Simulation summary

With r2SCAN+D4, we obtain for Rb2AuBr (space group R-3m) a calculated band gap Eg of 3.12 eV.